Calculations on the V_Ti–Cl complex in hexagonal Ti2AlC (P6_3/mmc, #194) with r²SCAN (remark: not checked against measurements; the lone vacancy reconstructs, with one Al atom moved from its own site to a site of Ti) yield a log10 of the vacancy concentration per host atom required to trap 50% of the Cl at 100 °C of -50.4, a log10 of the vacancy concentration per host atom required to trap 50% of the Cl at 400 °C of -28.4 and a log10 of the vacancy concentration per host atom required to trap 50% of the Cl at 800 °C of -18.2.